Formula & Symmetry & Case & Theory & Result \\
\hline
NaAcPb2S4 & I4/mmm, #139 & (100) slab, 5.9 Å slab & r2SCAN & ionization energy 4.56 eV \\
Ba3Zn2Sn2Pb2 & Cm & - & HSE06 & theoretical band gap 0.00 eV \\